Task: estimate the rev-vdW-DF2 result for CHCHCHCO_ads on copper (111).
Answer: d(C_ads–Cu_surf), shortest 1.98 Å, d(O_ads–Cu_surf), shortest 2.03 Å, maximum C-H bond length within the adsorbate 1.11 Å, max. C-C bond length (adsorbate) 1.41 Å and d(C–O) in the adsorbate 1.29 Å